DFT results

Formula & Symmetry & Functional & Result \\
\hline
orthorhombic Pd2Pt2Cd8MgZn3 & Fmm2, no. 42 & GGA-PBE & avg. distance from Mg to its 12 NNs 2.959 Å \\
BaCaLiMgZn2 & Pm & GGA-PBE & avg. distance from Mg to its 12 NNs 3.288 Å; avg. distance from Li to its 12 NNs 3.289 Å \\
orthorhombic PdPtCd4MgZn & Fmm2, no. 42 & GGA-PBE & avg. distance from Mg to its 12 NNs 2.959 Å \\